DFT results

clean W(110), isopropoxodimethylaluminium adsorbed on a full inhibitor layer of butanethiol (bound by BuSH → C4H9* + S* + ½ H2; 2.7 per nm²), A = 1.48 nm² per cell | r2SCAN+rVV10 | shortest distance from the molecule's Al to an inhibitor's S 2.63 Å | height of the precursor's Al above the undisturbed layer's top heavy atom -0.1 Å | net Bader charge of the adsorbed molecule -0.02 e